DFT results

We ran PBEsol on MgLi2SiSeS3 [Cm, monoclinic] and found that its Hill shear modulus is 17.49 GPa, its Hill-averaged Young's modulus is 46.30 GPa, its max. Γ phonon freq. (computed cell) is 516.8 cm-1, its ΔE_mix vs. I-42m MgLi2SiS4 and I-42m MgLi2SiSe4 is 2.925 meV per atom, its Poisson's ratio ν_H in the Hill approximation is 0.324 and its speed of sound (longitudinal, polycrystalline) is 5.238 km/s.
We ran EAM (force field) on FeCo5Pd [R3m, rhombohedral] and found that its Hill shear modulus is 54.53 GPa, its Hill-averaged Young's modulus is 147.6 GPa, its C11 is 263.6 GPa, its C12 is 127.8 GPa, its C13 is 108.0 GPa and its C33 is 295.0 GPa.